Simulation summary

Calculations on rhombohedral TiVC (R-3m, rhombohedral) with r²SCAN yield an energy of formation of -0.63 eV per atom.